crystal, symmetry, system, method, result
CdSb2O6, P-31m, -, DFT-r2SCAN, "κ_lat along the a axis at 300 K from the phonon Boltzmann equation in r2SCAN 11.67 W/(m K); r2SCAN lattice thermal conductivity κ_L in the b direction at 300 K from the phonon Boltzmann equation 11.67 W/(m K); c-axis κ_lat at 300 K from first-principles Boltzmann transport (r²SCAN) 5.78 W/(m K); cutoff MFP giving half of the total lattice thermal conductivity at 300 K by the BTE with the r2SCAN meta-GGA 39.3 nm; isotopically pure average lattice thermal conductivity at 300 K (r2SCAN, BTE) 9.83 W/(m K); r2SCAN BTE 4ph share of heat-carrying phonon scattering at T = 300 K 7.5 %"
ordered CdTe0.75S0.25, No. 25, -, r2SCAN+rVV10, compression modulus 46 GPa
Zn3TeSe2, Cc, -, HSEsol, calculated minimum direct energy gap 2.17 eV; calculated band-gap energy (incl. SOC) 1.98 eV; mass per unit volume 5.53 g/cm3; formation energy with respect to competing phases 14 meV/atom
Y2IrGe, No. 38, spin-orbit: if heavy, "Ziman's formula (on r2SCAN's electron-phonon coupling, with PBEsol's spin-orbit correction)", "phonon-limited TCR at 300 K (r2SCAN, including any SOC correction) 0.348 % per K"
ordered CuIn0.5Al0.5Se2, No. 82, -, phonons at Γ and the response to a field (r2SCAN+rVV10), static dielectric constant used in AMSET 10.8; effective polar optical phonon energy 28 meV
Li3AgGe, No. 160, -, r2SCAN+rVV10, compression modulus 45 GPa
BiZrO4, No. 2, -, perturbation theory (r2SCAN), ion-clamped dielectric constant passed to AMSET 5.7
YPd5Hg2, No. 139, -, DFT-r2SCAN, V/N 17.5 A^3/atom
Ag2CdSnSeS3, No. 7, -, r2SCAN+rVV10, shear modulus G 12 GPa; Young's modulus (Y) 34 GPa
Th3IrSe2, No. 71, -, DFT-r2SCAN, shear modulus G 38 GPa; Young's modulus (Y) 99 GPa
BeZnSi2As4, No. 82, -, ensemble Monte Carlo (on r2SCAN's valleys corrected by HSE06), electron drift velocity at 100 kV/cm 1.05 10⁷ cm/s
LiNi2H3P4O14, No. 9, -, r2SCAN+U, mass per unit volume 3.04 g/cm3; formation energy with respect to competing phases -9 meV/atom